HSE06 gives Tc on Zr's site in monoclinic ZrO2 [P21/c] (charge -3, spin 1, about C1 symmetry, nucleus: O with 3 Zr at 2.06 to 2.16 Å, 2.96 Å from the atom with the most spin) (remark: this charge is never the stable one; the ground state is unsure) an isotropic ¹⁷O hyperfine coupling a of -12.3 MHz, an axial ¹⁷O hyperfine coupling b (A∥ = a + 2b) of -2.03 MHz, a quadrupole coupling eQVzz/h of ¹⁷O of -0.45 MHz, a field-gradient asymmetry η of 0.18, a net spin on the atom (in its Voronoi cell) of 0.037 electrons and a net s spin on the atom (in its PAW sphere) of 0.003 electrons.

HSE06 predicts that a pair made of a fluorine interstitial and a barium substitutional on hafnium (F_i–Ba_Hf) in baddeleyite-type HfO2 (charge 0, spin 1/2, about C1 symmetry, nucleus: O with 1 O at 1.45 Å, 2 Hf at 2.09 to 2.77 Å and 1 Ba at 2.70 Å, part of the defect, 4.78 Å from the atom with the most spin) (remark: a lower, rearranged state exists) has an isotropic ¹⁷O hyperfine coupling a of -0.80 MHz, an axial ¹⁷O hyperfine coupling b (A∥ = a + 2b) of -0.48 MHz, a quadrupole coupling eQVzz/h of ¹⁷O of -20.2 MHz, a field-gradient asymmetry η of 0.27, a net spin on the atom (in its Voronoi cell) of 0.002 electrons and a net p spin on the atom (in its PAW sphere) of 0.002 electrons.

DD-PBE0 on HSE06 geometries predicts that an osmium substitutional on aluminum (OsAl) in alpha-Al2O3 [R-3c, #167] (charge 0, spin 1/2, about C3 symmetry, nucleus: O with 4 Al at 1.84 to 1.98 Å, 3.85 Å from the atom with the most spin, mean of 3 alike) has an isotropic ¹⁷O hyperfine coupling a of -1.40 MHz, an axial ¹⁷O hyperfine coupling b (A∥ = a + 2b) of -0.39 MHz, a quadrupole coupling eQVzz/h of ¹⁷O of 2.27 MHz and a net spin on the atom (in its Voronoi cell) of 0.001 electrons.